Relaxed structures from a DFT study of Bi at the Σ7 (111) twist grain boundary in fcc Cu

They can include metastable forms and reference structures, such as a clean host or a free molecule. Learned potentials proposed many of the starting structures, and made any amorphous part.

A periodic cell (BiCu272), relaxed in r2SCAN with the first 42 atoms held:
273
Lattice="10.0342 5.7932 0 -10.0342 5.7932 0 0.9193 1.8469 27.0566" pbc="T T T"
Cu -2.649 2.04 0.041
Cu -4.966 2.892 0.038
Cu 1.723 2.892 0.038
Cu -0.711 3.716 0.015
Cu 5.978 3.716 0.015
Cu -7.898 6.226 0.034
Cu -1.209 6.226 0.034
Cu 5.481 6.226 0.034
Cu -5.994 7.833 0.041
Cu 0.696 7.833 0.041
Cu -1.621 8.685 0.038
Cu 2.634 9.509 0.015
Cu -0.296 1.278 0.087
Cu -3.052 4.601 0.088
Cu 3.637 4.601 0.088
Cu -5.489 5.315 0.107
Cu 1.201 5.315 0.107
Cu 7.89 5.315 0.107
Cu -3.64 7.071 0.087
Cu 3.049 7.071 0.087
Cu 0.293 10.394 0.088
Cu 1.228 2.668 24.914
Cu -2.705 5.989 24.91
Cu 3.984 5.988 24.91
Cu -4.551 7.746 24.891
Cu 2.138 7.746 24.891
Cu 8.828 7.746 24.891
Cu -2.117 8.461 24.914
Cu 4.572 8.461 24.914
Cu 0.64 11.782 24.91
Cu 3.565 3.552 24.982
Cu -0.69 4.374 24.962
Cu -5.063 5.232 24.956
Cu 1.626 5.232 24.956
Cu -6.964 6.836 24.963
Cu -0.274 6.836 24.963
Cu 6.415 6.836 24.963
Cu 0.22 9.345 24.982
Cu 6.91 9.345 24.982
Cu -4.034 10.167 24.962
Cu 2.655 10.167 24.962
Cu -1.718 11.024 24.956
Cu 2.631 1.785 2.111
Cu 0.25 2.632 2.103
Cu -2.136 3.435 2.1
Cu 4.554 3.433 2.106
Cu -4.518 4.265 2.123
Cu 2.171 4.261 2.126
Cu -6.941 5.096 2.104
Cu -0.247 5.098 2.107
Cu 6.442 5.095 2.115
Cu -9.318 5.941 2.123
Cu -2.623 5.945 2.123
Cu 4.067 5.939 2.123
Cu 1.67 6.747 2.125
Cu 8.358 6.748 2.131
Cu -5.021 6.751 2.126
Cu -0.71 7.58 2.118
Cu 5.981 7.577 2.113
Cu -3.093 8.425 2.111
Cu 3.598 8.422 2.1
Cu 1.206 9.225 2.102
Cu -1.176 10.056 2.134
Cu 1.193 1.516 4.164
Cu -1.188 2.339 4.17
Cu -3.569 3.161 4.164
Cu 3.117 3.154 4.173
Cu -5.965 3.993 4.155
Cu 0.724 3.993 4.167
Cu -1.661 4.823 4.162
Cu 5.023 4.813 4.176
Cu 2.637 5.636 4.172
Cu 9.322 5.646 4.187
Cu -4.052 5.651 4.171
Cu -6.45 6.471 4.165
Cu 0.249 6.473 4.175
Cu 6.933 6.47 4.183
Cu -2.14 7.309 4.179
Cu 4.55 7.302 4.164
Cu -4.529 8.129 4.178
Cu 2.161 8.126 4.161
Cu -0.227 8.953 4.184
Cu -2.621 9.786 4.185
Cu 1.672 10.609 4.162
Cu -0.245 1.238 6.234
Cu 1.673 2.886 6.226
Cu -0.706 3.718 6.225
Cu -3.075 4.548 6.205
Cu 3.591 4.52 6.233
Cu -5.486 5.372 6.209
Cu 1.206 5.361 6.23
Cu -7.898 6.209 6.202
Cu -1.172 6.203 6.232
Cu 5.501 6.188 6.237
Cu -3.571 7.025 6.239
Cu 3.111 6.997 6.204
Cu -5.968 7.842 6.236
Cu 0.734 7.848 6.239
Cu 7.412 7.854 6.237
Cu 5.029 8.674 6.207
Cu -4.055 9.501 6.248
Cu 2.63 9.504 6.205
Cu 0.243 10.333 6.242
Cu 7.889 5.368 6.252
Cu -1.661 8.679 6.25
Cu -4.463 4.271 8.202
Cu -6.968 5.144 8.2
Cu 3.566 8.333 8.2
Cu 0.237 2.617 8.293
Cu -2.126 3.434 8.293
Cu 4.543 3.417 8.309
Cu 2.153 4.248 8.295
Cu -0.221 5.09 8.292
Cu 6.457 5.083 8.315
Cu -2.59 5.927 8.285
Cu 4.063 5.881 8.285
Cu 1.675 6.725 8.297
Cu -5 6.753 8.299
Cu 8.36 6.751 8.311
Cu -7.414 7.586 8.29
Cu -0.697 7.575 8.308
Cu 5.983 7.556 8.297
Cu -3.096 8.403 8.316
Cu 1.19 9.227 8.302
Cu -1.191 10.054 8.318
Cu 0.697 11.729 8.286
Cu 1.179 1.526 10.355
Cu -1.167 2.323 10.386
Cu -3.465 3.091 10.388
Cu 3.095 3.171 10.384
Cu 0.72 3.984 10.368
Cu -1.639 4.806 10.358
Cu 5.035 4.777 10.367
Cu 2.62 5.605 10.363
Cu -3.952 5.701 10.359
Cu 0.232 6.444 10.378
Cu 6.955 6.446 10.391
Cu -6.452 6.596 10.383
Cu 4.549 7.167 10.357
Cu -2.132 7.32 10.364
Cu 2.047 8.045 10.398
Cu -4.53 8.142 10.398
Cu -0.261 8.936 10.396
Cu -2.626 9.776 10.395
Bi 4.064 9.778 10.412
Cu 1.562 10.655 10.36
Cu -0.744 11.426 10.371
Cu -3.028 4.49 12.434
Cu 3.646 4.494 12.422
Cu -1.199 6.237 12.393
Cu 5.514 6.212 12.402
Cu -7.891 6.262 12.406
Cu 3.054 6.938 12.434
Cu -3.611 6.983 12.423
Cu 9.757 6.956 12.415
Cu 0.276 10.282 12.431
Cu 1.633 2.886 12.46
Cu -0.688 3.713 12.457
Cu 1.203 5.337 12.465
Cu 7.911 5.331 12.489
Cu 0.696 7.842 12.513
Cu 7.414 7.833 12.512
Cu -5.965 7.861 12.515
Cu -1.722 8.668 12.483
Cu -4.032 9.521 12.479
Cu -5.442 5.388 12.634
Cu 4.991 8.606 12.629
Cu 2.598 9.519 12.629
Cu 2.626 2.406 14.615
Cu -1.732 3.255 14.607
Cu 0.691 4.076 14.576
Cu 3.029 4.966 14.649
Cu 1.178 6.574 14.61
Cu 7.889 6.579 14.618
Cu -0.729 8.18 14.626
Cu -5.092 9.068 14.614
Cu -2.656 9.872 14.593
Cu 0.275 1.638 14.654
Cu -3.666 4.962 14.662
Cu -1.236 5.677 14.674
Cu 5.461 5.693 14.689
Cu -5.511 6.616 14.678
Cu -3.088 7.438 14.67
Cu 3.614 7.444 14.67
Cu 6.007 8.187 14.699
Cu 1.574 9.025 14.688
Cu 4.04 9.867 14.663
Cu -0.31 10.747 14.663
Cu 2.124 11.457 14.679
Cu -0.263 2.996 16.681
Cu 2.119 3.807 16.678
Cu -2.187 4.627 16.707
Cu 4.5 4.64 16.711
Cu -6.464 5.467 16.72
Cu 0.225 5.458 16.686
Cu 6.921 5.466 16.692
Cu -4.083 6.306 16.72
Cu 2.604 6.308 16.702
Cu 9.305 6.306 16.706
Cu -8.373 7.117 16.703
Cu -1.695 7.11 16.71
Cu 4.999 7.119 16.728
Cu 0.682 7.932 16.717
Cu 7.401 7.943 16.718
Cu -6 7.962 16.712
Cu -3.618 8.794 16.688
Cu 3.074 8.786 16.72
Cu -1.225 9.593 16.685
Cu 5.471 9.6 16.719
Cu 1.159 10.426 16.726
Cu 1.173 2.713 18.751
Cu -3.127 3.534 18.773
Cu 3.555 3.542 18.764
Cu -0.738 4.365 18.756
Cu 5.951 4.37 18.757
Cu -5.035 5.195 18.774
Cu 1.652 5.194 18.753
Cu -2.651 6.017 18.768
Cu 4.037 6.022 18.769
Cu -0.264 6.84 18.765
Cu 6.433 6.846 18.768
Cu -6.95 6.851 18.769
Cu -4.562 7.683 18.763
Cu 2.125 7.676 18.768
Cu 8.826 7.68 18.762
Cu -2.176 8.504 18.754
Cu 4.516 8.505 18.774
Cu 0.211 9.326 18.768
Cu 2.606 10.16 18.775
Cu -1.689 10.987 18.755
Cu 0.699 11.815 18.768
Cu -1.694 3.261 20.825
Cu 0.698 4.095 20.815
Cu -3.603 4.917 20.832
Cu 3.083 4.92 20.825
Cu -1.219 5.739 20.824
Cu 5.472 5.742 20.823
Cu -5.521 6.579 20.825
Cu 1.166 6.575 20.821
Cu 7.86 6.576 20.819
Cu -3.13 7.402 20.815
Cu 3.559 7.402 20.822
Cu 10.253 7.403 20.816
Cu -7.434 8.233 20.825
Cu -0.746 8.228 20.824
Cu 5.947 8.229 20.831
Cu -5.042 9.057 20.822
Cu 1.647 9.054 20.828
Cu -2.647 9.889 20.815
Cu 4.043 9.889 20.829
Cu -0.259 10.711 20.825
Cu 2.127 11.536 20.828
Cu -0.245 2.998 22.867
Cu 2.135 3.829 22.893
Cu -2.163 4.63 22.893
Cu 4.525 4.632 22.891
Cu 0.216 5.476 22.882
Cu 6.907 5.477 22.881
Cu -4.092 6.307 22.871
Cu 2.596 6.306 22.87
Cu -8.385 7.115 22.874
Cu -1.697 7.114 22.873
Cu 4.993 7.114 22.875
Cu -6.01 7.96 22.888
Cu 0.678 7.959 22.888
Cu 7.37 7.958 22.889
Cu -3.591 8.792 22.866
Cu 3.098 8.791 22.871
Cu -1.21 9.621 22.892
Cu 5.481 9.621 22.898
Cu 1.18 10.424 22.893
Cu 3.562 11.271 22.886
Cu -0.746 12.099 22.869

A periodic cell (BiCu272), relaxed in r2SCAN with the first 42 atoms held:
273
Lattice="10.0342 5.7932 0 -10.0342 5.7932 0 0.9193 1.8469 27.0566" pbc="T T T"
Cu -2.649 2.04 0.041
Cu -4.966 2.892 0.038
Cu 1.723 2.892 0.038
Cu -0.711 3.716 0.015
Cu 5.978 3.716 0.015
Cu -7.898 6.226 0.034
Cu -1.209 6.226 0.034
Cu 5.481 6.226 0.034
Cu -5.994 7.833 0.041
Cu 0.696 7.833 0.041
Cu -1.621 8.685 0.038
Cu 2.634 9.509 0.015
Cu -0.296 1.278 0.087
Cu -3.052 4.601 0.088
Cu 3.637 4.601 0.088
Cu -5.489 5.315 0.107
Cu 1.201 5.315 0.107
Cu 7.89 5.315 0.107
Cu -3.64 7.071 0.087
Cu 3.049 7.071 0.087
Cu 0.293 10.394 0.088
Cu 1.228 2.668 24.914
Cu -2.705 5.989 24.91
Cu 3.984 5.988 24.91
Cu -4.551 7.746 24.891
Cu 2.138 7.746 24.891
Cu 8.828 7.746 24.891
Cu -2.117 8.461 24.914
Cu 4.572 8.461 24.914
Cu 0.64 11.782 24.91
Cu 3.565 3.552 24.982
Cu -0.69 4.374 24.962
Cu -5.063 5.232 24.956
Cu 1.626 5.232 24.956
Cu -6.964 6.836 24.963
Cu -0.274 6.836 24.963
Cu 6.415 6.836 24.963
Cu 0.22 9.345 24.982
Cu 6.91 9.345 24.982
Cu -4.034 10.167 24.962
Cu 2.655 10.167 24.962
Cu -1.718 11.024 24.956
Cu 2.64 1.779 2.117
Cu 0.259 2.624 2.108
Cu -2.13 3.426 2.102
Cu 4.557 3.425 2.103
Cu -4.513 4.257 2.127
Cu 2.176 4.257 2.131
Cu -6.932 5.091 2.111
Cu -0.242 5.088 2.109
Cu 6.444 5.089 2.107
Cu -9.308 5.936 2.125
Cu -2.618 5.934 2.123
Cu 4.07 5.934 2.125
Cu -5.015 6.742 2.129
Cu 1.676 6.742 2.128
Cu 8.364 6.742 2.127
Cu -0.704 7.572 2.113
Cu 5.984 7.571 2.112
Cu -3.088 8.417 2.105
Cu 3.603 8.419 2.105
Cu 1.214 9.222 2.1
Cu -1.17 10.052 2.127
Cu 1.214 1.501 4.179
Cu -1.172 2.323 4.172
Cu -3.559 3.144 4.169
Cu 3.129 3.146 4.18
Cu -5.951 3.984 4.171
Cu 0.737 3.98 4.177
Cu -1.655 4.802 4.167
Cu 5.03 4.802 4.169
Cu -4.041 5.632 4.177
Cu 2.647 5.633 4.183
Cu 9.335 5.635 4.178
Cu -6.434 6.46 4.18
Cu 0.256 6.457 4.172
Cu 6.941 6.457 4.17
Cu -2.131 7.292 4.167
Cu 4.557 7.295 4.169
Cu -4.519 8.115 4.171
Cu 2.173 8.12 4.166
Cu -0.215 8.943 4.167
Cu -2.612 9.774 4.167
Cu 1.688 10.601 4.168
Cu -0.215 1.211 6.238
Cu 1.696 2.864 6.242
Cu -0.693 3.691 6.232
Cu -3.081 4.51 6.223
Cu 3.605 4.516 6.239
Cu 1.22 5.348 6.239
Cu 7.905 5.347 6.226
Cu -5.464 5.351 6.237
Cu -7.86 6.178 6.236
Cu -1.169 6.173 6.22
Cu 5.511 6.176 6.221
Cu -3.558 7.002 6.227
Cu 3.129 7.008 6.227
Cu -5.946 7.829 6.244
Cu 0.744 7.833 6.222
Cu 7.43 7.822 6.226
Cu -1.649 8.659 6.217
Cu 5.042 8.659 6.224
Cu -4.042 9.484 6.227
Cu 2.657 9.494 6.223
Cu 0.263 10.316 6.225
Cu 0.263 2.581 8.303
Cu -2.125 3.386 8.284
Cu 4.566 3.405 8.307
Cu -4.506 4.228 8.29
Cu 2.176 4.232 8.305
Cu -6.883 5.076 8.292
Cu -0.208 5.062 8.29
Cu 6.465 5.075 8.269
Cu -2.602 5.867 8.26
Cu 4.079 5.897 8.283
Cu -4.974 6.722 8.307
Cu 1.705 6.728 8.289
Cu 8.391 6.71 8.295
Cu -7.373 7.546 8.305
Cu -0.683 7.543 8.269
Cu 5.997 7.544 8.281
Cu -3.083 8.373 8.277
Cu 3.614 8.386 8.281
Cu 1.241 9.213 8.27
Cu -1.165 10.029 8.273
Cu 0.748 11.686 8.294
Cu -1.643 4.731 10.316
Cu 5.032 4.802 10.339
Cu 2.652 5.6 10.347
Cu 0.297 6.431 10.344
Cu 6.961 6.449 10.348
Cu -2.139 7.196 10.264
Cu 4.555 7.28 10.328
Cu -0.148 8.925 10.284
Cu -2.633 9.792 10.28
Cu 1.742 10.59 10.341
Cu 1.223 1.478 10.354
Cu -1.171 2.281 10.37
Cu -3.563 3.099 10.36
Cu 3.131 3.117 10.378
Cu 0.742 3.952 10.373
Cu -4.027 5.577 10.357
Cu -6.386 6.45 10.368
Cu -4.507 8.098 10.395
Cu 2.197 8.104 10.355
Cu 4.101 9.754 10.354
Cu -0.677 11.388 10.355
Cu -1.11 6.009 12.329
Cu -0.652 3.622 12.448
Cu -3.028 4.426 12.408
Cu 3.627 4.475 12.406
Cu -7.808 6.237 12.378
Cu 5.513 6.247 12.365
Cu 3.132 6.918 12.388
Cu 9.803 6.932 12.402
Cu 5.001 8.648 12.438
Cu 2.706 9.468 12.448
Cu 0.442 10.342 12.425
Cu 1.658 2.848 12.452
Cu -5.48 5.29 12.458
Cu 1.265 5.299 12.467
Cu 7.884 5.43 12.468
Cu -3.672 6.823 12.473
Cu -5.948 7.841 12.483
Cu 0.868 7.785 12.468
Cu 7.426 7.835 12.477
Bi -1.675 8.606 12.525
Cu -4.119 9.589 12.457
Cu 0.227 1.683 14.646
Cu 2.603 2.417 14.611
Cu -1.771 3.307 14.589
Cu 0.657 4.107 14.572
Cu -3.686 4.992 14.622
Cu 3.008 4.978 14.632
Cu -5.549 6.59 14.589
Cu 1.163 6.589 14.614
Cu 7.849 6.628 14.621
Cu 3.578 7.466 14.639
Cu 5.955 8.227 14.604
Cu -5.121 9.07 14.61
Cu 1.594 9.069 14.602
Cu 4.013 9.888 14.58
Cu -1.269 5.74 14.688
Cu 5.418 5.725 14.661
Cu -2.721 9.952 14.697
Cu -0.336 10.79 14.657
Cu 2.07 11.495 14.66
Cu -3.158 7.45 14.757
Cu -0.693 8.21 14.854
Cu -0.295 3.03 16.672
Cu 2.098 3.827 16.665
Cu -2.217 4.661 16.702
Cu 4.485 4.654 16.698
Cu -6.498 5.48 16.675
Cu 0.204 5.493 16.686
Cu 6.884 5.517 16.716
Cu -4.126 6.312 16.72
Cu 2.602 6.322 16.694
Cu 9.27 6.34 16.703
Cu -8.407 7.138 16.692
Cu 4.979 7.15 16.695
Cu -6.021 7.961 16.685
Cu 7.361 7.988 16.688
Cu -3.645 8.82 16.733
Cu 3.064 8.811 16.683
Cu -1.255 9.646 16.749
Cu 5.442 9.622 16.67
Cu 1.129 10.439 16.702
Cu -1.726 7.132 16.779
Cu 0.715 7.959 16.76
Cu 1.152 2.731 18.74
Cu 3.541 3.551 18.748
Cu -0.758 4.389 18.749
Cu 1.639 5.211 18.746
Cu -6.971 6.86 18.75
Cu -3.154 3.558 18.758
Cu 5.933 4.392 18.772
Cu -5.066 5.205 18.755
Cu -2.678 6.032 18.785
Cu 4.03 6.037 18.758
Cu -0.273 6.86 18.787
Cu 6.411 6.878 18.764
Cu -4.585 7.694 18.766
Cu 2.128 7.691 18.773
Cu 8.798 7.706 18.752
Cu -2.195 8.526 18.795
Cu 4.5 8.524 18.752
Cu 0.197 9.346 18.784
Cu 2.583 10.173 18.751
Cu -1.712 11.017 18.778
Cu 0.674 11.831 18.756
Cu -1.71 3.278 20.817
Cu 0.686 4.108 20.809
Cu -3.624 4.929 20.829
Cu 3.075 4.929 20.816
Cu -1.232 5.752 20.828
Cu 5.462 5.758 20.825
Cu -5.538 6.587 20.817
Cu 1.161 6.586 20.825
Cu 7.846 6.597 20.823
Cu -3.146 7.413 20.829
Cu 3.555 7.412 20.817
Cu 10.237 7.417 20.807
Cu -7.447 8.242 20.813
Cu -0.755 8.242 20.841
Cu 5.933 8.247 20.825
Cu -5.055 9.068 20.822
Cu 1.639 9.064 20.827
Cu -2.659 9.906 20.834
Cu 4.026 9.898 20.816
Cu -0.271 10.726 20.832
Cu 2.113 11.546 20.815
Cu -0.253 3.006 22.863
Cu 2.129 3.834 22.888
Cu -2.173 4.637 22.891
Cu 4.518 4.637 22.889
Cu 0.211 5.481 22.882
Cu 6.901 5.486 22.886
Cu -4.102 6.311 22.872
Cu 2.594 6.31 22.869
Cu -8.393 7.121 22.868
Cu -1.704 7.119 22.878
Cu 4.988 7.121 22.875
Cu -6.018 7.965 22.885
Cu 0.675 7.963 22.892
Cu 7.363 7.968 22.888
Cu -3.599 8.799 22.872
Cu 3.093 8.796 22.868
Cu -1.215 9.629 22.9
Cu 5.471 9.628 22.895
Cu 1.176 10.43 22.891
Cu 3.553 11.275 22.88
Cu -0.752 12.108 22.869

A periodic cell (BiCu272), relaxed in r2SCAN with the first 42 atoms held:
273
Lattice="10.0342 5.7932 0 -10.0342 5.7932 0 0.9193 1.8469 27.0566" pbc="T T T"
Cu -2.649 2.04 0.041
Cu -4.966 2.892 0.038
Cu 1.723 2.892 0.038
Cu -0.711 3.716 0.015
Cu 5.978 3.716 0.015
Cu -7.898 6.226 0.034
Cu -1.209 6.226 0.034
Cu 5.481 6.226 0.034
Cu -5.994 7.833 0.041
Cu 0.696 7.833 0.041
Cu -1.621 8.685 0.038
Cu 2.634 9.509 0.015
Cu -0.296 1.278 0.087
Cu -3.052 4.601 0.088
Cu 3.637 4.601 0.088
Cu -5.489 5.315 0.107
Cu 1.201 5.315 0.107
Cu 7.89 5.315 0.107
Cu -3.64 7.071 0.087
Cu 3.049 7.071 0.087
Cu 0.293 10.394 0.088
Cu 1.228 2.668 24.914
Cu -2.705 5.989 24.91
Cu 3.984 5.988 24.91
Cu -4.551 7.746 24.891
Cu 2.138 7.746 24.891
Cu 8.828 7.746 24.891
Cu -2.117 8.461 24.914
Cu 4.572 8.461 24.914
Cu 0.64 11.782 24.91
Cu 3.565 3.552 24.982
Cu -0.69 4.374 24.962
Cu -5.063 5.232 24.956
Cu 1.626 5.232 24.956
Cu -6.964 6.836 24.963
Cu -0.274 6.836 24.963
Cu 6.415 6.836 24.963
Cu 0.22 9.345 24.982
Cu 6.91 9.345 24.982
Cu -4.034 10.167 24.962
Cu 2.655 10.167 24.962
Cu -1.718 11.024 24.956
Cu 2.624 1.785 2.115
Cu 0.242 2.63 2.105
Cu -2.146 3.433 2.101
Cu 4.544 3.432 2.106
Cu -4.528 4.265 2.127
Cu 2.162 4.262 2.13
Cu -6.948 5.096 2.108
Cu -0.257 5.094 2.108
Cu 6.431 5.094 2.111
Cu -9.325 5.941 2.122
Cu -2.634 5.942 2.125
Cu 4.057 5.94 2.125
Cu -5.03 6.75 2.128
Cu 1.661 6.746 2.125
Cu 8.348 6.747 2.127
Cu -0.72 7.577 2.114
Cu 5.97 7.577 2.114
Cu -3.103 8.423 2.108
Cu 3.589 8.423 2.104
Cu 1.198 9.226 2.101
Cu -1.185 10.055 2.129
Cu 1.182 1.512 4.171
Cu -1.204 2.335 4.166
Cu -3.59 3.161 4.169
Cu 3.101 3.157 4.179
Cu -5.983 3.995 4.167
Cu 0.708 3.989 4.17
Cu -1.685 4.817 4.165
Cu 5.004 4.815 4.175
Cu -4.071 5.649 4.179
Cu 2.62 5.643 4.178
Cu 9.305 5.643 4.176
Cu -6.465 6.472 4.174
Cu 0.227 6.467 4.17
Cu 6.913 6.469 4.176
Cu -2.161 7.305 4.176
Cu 4.531 7.305 4.172
Cu -4.548 8.129 4.177
Cu 2.144 8.127 4.164
Cu -0.246 8.949 4.172
Cu -2.639 9.784 4.176
Cu 1.657 10.609 4.163
Cu -0.266 1.23 6.222
Cu 1.653 2.876 6.234
Cu -0.736 3.709 6.222
Cu -3.121 4.541 6.223
Cu 3.565 4.533 6.238
Cu -5.514 5.369 6.23
Cu 1.178 5.356 6.227
Cu 7.862 5.364 6.236
Cu -7.907 6.192 6.224
Cu -1.211 6.191 6.226
Cu 5.473 6.192 6.235
Cu -3.603 7.024 6.239
Cu 3.089 7.019 6.225
Cu -5.993 7.845 6.243
Cu 0.7 7.842 6.223
Cu 7.383 7.849 6.226
Cu -1.692 8.674 6.236
Cu 4.999 8.679 6.223
Cu -4.083 9.503 6.24
Cu 2.608 9.505 6.216
Cu 0.216 10.327 6.223
Cu 0.203 2.607 8.286
Cu -2.177 3.435 8.281
Cu 4.509 3.425 8.306
Cu 2.125 4.238 8.294
Cu -4.549 4.264 8.27
Cu -6.955 5.092 8.277
Cu -0.26 5.08 8.282
Cu 6.424 5.089 8.302
Cu -2.646 5.92 8.284
Cu 4.032 5.908 8.293
Cu -5.043 6.742 8.31
Cu 1.647 6.719 8.272
Cu 8.321 6.753 8.285
Cu -7.436 7.557 8.304
Cu -0.738 7.561 8.286
Cu 5.939 7.572 8.29
Cu -3.135 8.402 8.304
Cu 3.555 8.396 8.271
Cu 1.163 9.22 8.27
Cu -1.226 10.048 8.291
Cu 0.671 11.72 8.26
Cu 1.132 1.515 10.346
Cu -3.606 3.143 10.348
Cu -1.69 4.808 10.329
Cu -4.07 5.63 10.347
Cu 2.593 5.59 10.348
Cu -2.188 7.301 10.342
Cu 4.491 7.285 10.345
Cu 2.094 8.059 10.287
Cu -0.291 8.922 10.343
Cu 4.082 9.783 10.278
Cu 1.593 10.651 10.267
Cu -0.785 11.446 10.319
Cu -1.243 2.344 10.359
Cu 3.066 3.118 10.374
Cu 0.682 3.974 10.354
Cu 4.988 4.8 10.354
Cu 0.211 6.444 10.352
Cu -6.474 6.459 10.391
Cu 6.892 6.477 10.362
Cu -4.577 8.124 10.382
Cu -2.663 9.78 10.373
Cu 0.064 10.331 12.34
Cu -0.722 3.725 12.436
Cu 3.608 4.444 12.403
Cu -3.055 4.484 12.392
Cu -1.269 6.209 12.366
Cu 5.455 6.217 12.376
Cu -7.987 6.372 12.442
Cu 3.049 6.829 12.432
Cu -3.635 6.992 12.4
Cu 9.677 6.99 12.397
Cu 5.071 8.64 12.442
Cu 1.59 2.918 12.456
Cu 1.15 5.332 12.454
Cu -5.384 5.383 12.48
Cu 7.807 5.357 12.452
Cu -5.989 7.837 12.488
Cu 0.577 7.764 12.474
Cu 7.387 7.842 12.477
Cu -1.775 8.655 12.466
Cu -4.072 9.515 12.452
Bi 2.584 9.526 12.527
Cu 0.321 1.633 14.624
Cu 2.661 2.42 14.591
Cu -1.7 3.248 14.593
Cu 0.716 4.078 14.576
Cu -3.593 4.968 14.644
Cu 3.066 4.974 14.637
Cu -5.463 6.6 14.617
Cu 1.211 6.579 14.608
Cu 7.931 6.583 14.589
Cu -3.049 7.438 14.642
Cu -0.704 8.197 14.618
Cu 6.021 8.192 14.626
Cu -5.057 9.059 14.603
Cu -2.618 9.878 14.571
Cu -1.181 5.686 14.66
Cu 5.511 5.691 14.665
Cu 3.656 7.421 14.683
Cu 4.143 9.889 14.715
Cu -0.252 10.752 14.661
Cu 1.595 9.021 14.841
Cu 2.175 11.514 14.756
Cu -0.233 2.997 16.669
Cu 2.153 3.817 16.667
Cu -2.145 4.629 16.698
Cu 4.535 4.643 16.695
Cu -6.421 5.474 16.738
Cu 0.254 5.456 16.689
Cu 6.96 5.466 16.675
Cu -4.054 6.306 16.697
Cu 2.633 6.315 16.703
Cu 9.337 6.314 16.694
Cu -8.348 7.144 16.719
Cu -1.673 7.108 16.7
Cu 5.044 7.121 16.713
Cu 7.43 7.942 16.688
Cu -5.969 7.958 16.686
Cu -3.583 8.794 16.669
Cu -1.188 9.595 16.676
Cu 5.529 9.594 16.718
Cu 0.694 7.916 16.759
Cu 3.127 8.787 16.751
Cu 1.189 10.447 16.775
Cu 5.977 4.369 18.744
Cu -4.539 7.682 18.745
Cu -2.152 8.504 18.744
Cu -1.661 10.987 18.746
Cu 1.195 2.726 18.752
Cu -3.095 3.531 18.767
Cu 3.581 3.543 18.751
Cu -0.714 4.363 18.755
Cu -5.006 5.192 18.773
Cu 1.676 5.2 18.752
Cu -2.631 6.014 18.759
Cu 4.065 6.024 18.759
Cu -0.25 6.835 18.776
Cu 6.463 6.845 18.756
Cu -6.925 6.856 18.769
Cu 2.151 7.678 18.781
Cu 8.848 7.682 18.753
Cu 4.55 8.503 18.779
Cu 0.232 9.328 18.785
Cu 2.634 10.164 18.797
Cu 0.72 11.827 18.782
Cu -1.676 3.261 20.824
Cu 0.715 4.101 20.817
Cu -3.585 4.915 20.829
Cu 3.102 4.922 20.82
Cu -1.207 5.738 20.825
Cu 5.491 5.742 20.815
Cu -5.503 6.58 20.82
Cu 1.181 6.577 20.824
Cu 7.879 6.577 20.813
Cu -3.115 7.402 20.807
Cu 3.579 7.401 20.823
Cu 10.269 7.41 20.818
Cu -7.416 8.237 20.821
Cu -0.733 8.229 20.828
Cu 5.969 8.228 20.829
Cu -5.024 9.058 20.812
Cu 1.664 9.055 20.839
Cu -2.63 9.889 20.809
Cu 4.064 9.888 20.835
Cu -0.243 10.714 20.83
Cu 2.145 11.541 20.835
Cu -0.236 3.001 22.869
Cu 2.144 3.831 22.892
Cu -2.156 4.629 22.893
Cu 4.534 4.632 22.887
Cu 0.224 5.477 22.883
Cu 6.916 5.476 22.878
Cu -4.083 6.306 22.867
Cu 2.605 6.306 22.87
Cu -8.376 7.118 22.876
Cu -1.691 7.114 22.873
Cu 5.003 7.112 22.874
Cu -6 7.961 22.884
Cu 0.685 7.959 22.891
Cu 7.38 7.957 22.887
Cu -3.583 8.792 22.862
Cu 3.108 8.79 22.874
Cu -1.203 9.622 22.893
Cu 5.491 9.62 22.899
Cu 1.189 10.426 22.897
Cu 3.571 11.272 22.887
Cu -0.738 12.101 22.869
